Simulation summary

* cubic Rh3CaO4 (Pm-3n): DFT-r2SCAN formation enthalpy -1.4 eV per atom
* Sr2CePtO6 (P21/c): DFT-r2SCAN formation enthalpy -2.6 eV per atom
* tetragonal PuBiLaO2 (I4mm): DFT-r2SCAN formation enthalpy -2.7 eV per atom
* tetragonal AlIr4Sr2Si3 (P-4m2): DFT-r2SCAN formation enthalpy -0.9 eV per atom
* tetragonal Pt6PaLi (P4/mmm): DFT-r2SCAN formation enthalpy -0.8 eV per atom
* monoclinic Sn2MgBr6 (C2/m): r2SCAN+rVV10 formation enthalpy -1.1 eV per atom
* tetragonal Co2BaGeP (I4mm): DFT-r2SCAN formation enthalpy -0.6 eV per atom
* monoclinic C16H14O6Zn (P21): r2SCAN+rVV10 formation enthalpy -0.4 eV per atom
* tetragonal Ir4GdB4 (P42/n): DFT-r2SCAN formation enthalpy -0.6 eV per atom
* tetragonal MoNb4Sb4 (I4/m): DFT-r2SCAN formation enthalpy -0.3 eV per atom
* orthorhombic Bi2Co2Hf5 (Cmce): DFT-r2SCAN formation enthalpy -0.3 eV per atom
* rhombohedral LiO8 (R-3m): r2SCAN+rVV10 formation enthalpy -0.4 eV per atom